Task: estimate the MACE-MPA-0 (machine-learned potential) result for a Sb<sub>Ge</sub> center (site 5 of 5) in Ge<sub>5</sub>Si<sub>7</sub> in P1 (substituted fraction x = 1/10).
Answer: substitutional energy 0.52 eV

Task: estimate the SevenNet-l3i5+D3(BJ) (machine-learned potential) result for a two-dimensional (2D) nanosheet of SnPtS<sub>2</sub>Se<sub>2</sub> in Pm (number of layers: 1).
Answer: formation enthalpy -0.31 eV atom⁻¹

Task: estimate the PBEsol result for a Ta<sub>Ti</sub> center in antiferrodistortive strontium titanate (substituted fraction x = 1/8) (remark: doubtful).
Answer: total spin moment per cell 0.245 μB and largest single-site spin moment (m<sub>max</sub>) 0.035 μB

Q: What does r2SCAN0+D4 give for Bi2InSbTe6 in Cm?
A: The theoretical E<sub>g</sub> is 0.85 eV.

Q: What does optB86b-vdW give for Ir<sub>3</sub>RuRh<sub>6</sub>Ni<sub>2</sub>Al<sub>12</sub> in Fmm2 (remark: doubtful: it includes the strain energy of another functional's geometry)?
A: The formation enthalpy is -0.94 eV atom⁻¹.

Q: What does rVV10 give for δ-titanium nitride(110) (9.0 Å thick)?
A: The electronic DOS in a window of about ±0.2 eV centered on the Fermi energy is 0.429 states/eV per atom.

Q: What does MACE-MPA-0 (machine-learned potential) give for an As<sub>Sn</sub> center in D019 Ni<sub>3</sub>Sn (substituted fraction x = 1/6)?
A: The substitutional energy is 0.37 eV.

Q: What does PBE give for the (0001) surface of hexagonal WSi2 in P6422 (11.1 Å film)?
A: The E<sub>surf</sub> is 1.90 J/m2.